## PtB₂O₄ (space group C2/c)
SevenNet-l3i5 (machine-learned potential) results
volume: 9.2 Å³ per atom

## InGa₃SbAs₃ (space group Amm2), under an applied pressure of 0.5 GPa
DFT (PBEsol) results
volume: 25.2 Å³ per atom

## indium gallium aluminum phosphide In₂GaAlP₄ (space group R3m)
GFN1-xTB (tight binding) results
volume: 23.9 Å³ per atom

## Hf-Ir-Zn-Ga compound Hf₃Ir₆Zn₂Ga (space group Immm)
r2SCAN meta-GGA results
volume: 15.5 Å³ per atom

## Hf2Ti2In (space group Immm)
HSE12 results
volume: 20.2 Å³ per atom

## yttrium lutetium vanadium selenide YLuV₂Se₈ (space group I4̄)
SevenNet-l3i5 (machine-learned potential) results
volume: 24.2 Å³ per atom

## cesium sodium zinc phosphide CsNaZn₂P₂ (space group P3̄m1)
DFT (PBEsol) results
volume: 23.3 Å³ per atom

## Sn7C (space group P-43m)
HSEsol results
volume: 28.6 Å³ per atom

## Zn2TeS (space group P1)
PET-OMat-S+D3(BJ) (machine-learned potential) results
volume: 23.7 Å³ per atom

## Mg-Ga-Sn compound Mg₆GaSn (space group P4/mmm)
DFT-LDA results
volume: 20.9 Å³ per atom

## indium gallium aluminum arsenide InGa₂AlAs₄ (space group Pmm2), (001)-plane biaxial strain: -1.6%
PET-OMAD-S (machine-learned potential) results
volume: 23.7 Å³ per atom

## Mo2Ru (space group P-3m1)
HSE12 results
volume: 14.7 Å³ per atom